Computed values

Compound	System	Theory	Remark	Result
clean Ge(111)-2×2 with adatoms	reaction GeH3SiH3(g) → GeH2SiH3* + H* (dissociative adsorption; GeH2SiH3 goes to the Ge rest atom and H to the Ge adatom) at an adatom and the nearest rest atom (bare Ge and bare Ge), 1.66 nm² cell	transition-state theory on HSE06-D3(BJ)//r²SCAN+rVV10	r2SCAN+rVV10 missed its lab check on barriers; a lower path may exist	log10(rate/s⁻¹) per free site from the gas at 1 Torr, 300 °C -0.1; log10(rate/s⁻¹) per free site from the gas at 1 Torr, 400 °C 0.1; log10(rate/s⁻¹) per free site from the gas at 1 Torr, 500 °C 0.2; log k (base 10, s⁻¹) referenced to the adsorbed state, T = 300 °C 5.7; log k (base 10, s⁻¹) referenced to the adsorbed state, T = 400 °C 6.5; log k (base 10, s⁻¹) referenced to the adsorbed state, T = 500 °C 7.1
α-cristobalite SiO2(101) with 4.9 single silanols per nm²	reaction Ge-O-H* + TiCl4 → Ge-O-TiCl3* + HCl (next cycle's ligand exchange; following O-H* + GeCl4 → O-GeCl3* + HCl and then O-GeCl3* + H2O → O-GeCl2(OH)* + HCl and then O-GeCl2(OH)* + H2O → O-GeCl(OH)2* + HCl and then O-GeCl(OH)2* + H2O → O-Ge(OH)3* + HCl; the grafted Ge is bonded to one O of the surface), 1.63 nm² cell	transition-state theory on HSE06-D3(BJ)//r²SCAN+rVV10 with a ωB97M-V cluster correction	r2SCAN+rVV10 missed its lab check on barriers	log10(r/s⁻¹) per free site from the gas at 1 Torr and 100 °C 2.5; log10(r/s⁻¹) per free site from the gas at 1 Torr and 200 °C 2.3; log10(r/s⁻¹) per free site from the gas at 1 Torr and 300 °C 2.2; log10(r/s⁻¹) per free site from the gas at 1 Torr and 400 °C 2.2; decadic logarithm of the unimolecular rate constant (s⁻¹) for reaction of the adsorbed complex at 100 °C 3.1; decadic logarithm of the unimolecular rate constant (s⁻¹) for reaction of the adsorbed complex at 200 °C 5.2